Cd4ZnHg3Se8 [Cm] by r2SCAN meta-GGA (remark: doubtful: it includes the strain energy of another functional's geometry) -> CdHgSe2–CdZnSe2 mixing energy (Pmn21 endmembers as reference) 3.407 meV atom⁻¹